DFT results

Crystal, Symmetry, Functional, E_f [eV atom⁻¹]
SrNiIr, Imma, DFT-r2SCAN, -0.18
lithium trivanadate (LiV3O8), P21/m, DFT-r2SCAN, -2.50
SrCoZnGa2, P4/mmm, DFT-r2SCAN, -0.29
Ti3Ru4Zn, P4/mmm, DFT-r2SCAN, -0.65
V6RuSi, Pm-3, DFT-r2SCAN, -0.40
CoPt5Sb, P4/mmm, DFT-r2SCAN, -0.22
ZnNiPdF6, P-31c, r²SCAN+U, -2.10
HgGeI4, C2/m, r²SCAN+rVV10, -0.29